We ran DFT (LDA) on a zinc substitutional on nickel (Zn_Ni) in HfNiSi2 (P4/nmm, tetragonal) (1 in 8) (remark: doubtful: it includes the strain energy of another functional's geometry) and found that its substitution energy is 1.0 eV. We ran DFT-PBEsol on Zn substituting for Cu (site 2 of 2) in Cu3SbTe4 (I-42m) (1 in 12) and found that its substitution energy is -0.4 eV. We ran SOGGA on a lithium substitutional on gold (Li_Au) (10-fold site) in Au2CuSn (R3m, rhombohedral) (1 in 16) (remark: doubtful: it includes the strain energy of another functional's geometry) and found that its substitution energy is -0.5 eV. We ran PET-OMat-S (machine-learned potential) on an aluminum substitutional on tin (Al_Sn) (14-fold site) in Nb4Sn3 (I4/mmm, tetragonal) (1 in 15) and found that its substitution energy is -0.2 eV. When a silver substitutional on copper (Ag_Cu) (site 2 of 5) in SrZrCu10 (Pmmm, orthorhombic) (1 in 20) is calculated with optB88-vdW (remark: doubtful: it includes the strain energy of another functional's geometry), the substitution energy is -0.1 eV. We ran MS1 on a lanthanum substitutional on scandium (La_Sc) (9-fold site) in Sc6Ru5Sn (C2/m, monoclinic) (1 in 12) (remark: doubtful: it includes the strain energy of another functional's geometry) and found that its substitution energy is 1.5 eV. When Sn substituting for As in Cu3AsS4 (P-43m) (1 in 4) is calculated with DFT-PBEsol, the substitution energy is -1.1 eV. When Si substituting for P (next to 4 Ga) in Ga4Al2N3P3 (P2) (1 in 6) is calculated with DFT (r2SCAN), the substitution energy is 2.3 eV. When a tin substitutional on aluminum (Sn_Al) (site 3 of 4) in Ga2Al4P5As (Cm, monoclinic) (1 in 12) is calculated with DFT (LDA) (remark: doubtful: it includes the strain energy of another functional's geometry), the substitution energy is 2.0 eV. We ran optB86b-vdW on Pb substituting for In in Ni3InSn2 (P6/mmm) (1 in 6) (remark: doubtful: it includes the strain energy of another functional's geometry) and found that its substitution energy is 0.7 eV. We ran DFT-PBEsol on an aluminum substitutional on tin (Al_Sn) (site 2 of 2) in SrCa3Sn4O12 (Pm, monoclinic) (1 in 8) and found that its substitution energy is -1.0 eV. We ran DFT-PBEsol on Zn substituting for Ni in Y2CoNiO6 (R-3) (1 in 4) (remark: doubtful) and found that its substitution energy is -0.9 eV. When a tin substitutional on titanium (Sn_Ti) in hexagonal titanium diboride (1 in 8) is calculated with hybrid DFT (HSE06), the substitution energy is 8.3 eV. When Ni substituting for Li (site 1 of 2) in Li2ZnGeSe4 (Pc) (1 in 8) is calculated with PET-OMat-S (machine-learned potential), the substitution energy is 2.5 eV. We ran MS1 on a selenium substitutional on phosphorus (Se_P) in Zr5Pb3P (P63/mcm, hexagonal) (1 in 4) (remark: doubtful: it includes the strain energy of another functional's geometry) and found that its substitution energy is 0.4 eV. When an iron substitutional on manganese (Fe_Mn) in Mg3MnO4 (Cmmm, orthorhombic) (1 in 8) is calculated with N12 (remark: doubtful: it includes the strain energy of another functional's geometry), the substitution energy is 0.9 eV.